Crystal	Space group	System	Method	CBM effective mass [mₑ]	experiment
STO	Imma	-1.6% isotropic strain within the (001) plane	r²SCAN+rVV10	0.66	SrTiO3 (phase not stated): electron mass 5.1 m_e (7.5e+19 carriers per cm³, 4.2 K, density-of-states, all ellipsoids, n-type hydrogen-reduced, magnetic susceptibility)
α-NaAlO2	R-3m	+2.4% biaxial strain in the (0001) plane, other dimensions held	GLLB-SC	0.44	-
cesium strontium bromide	P1	P = 4 GPa	PBE+D3(BJ)	0.35	-
ZrSiO4	F-43m	-	LDA	0.63	-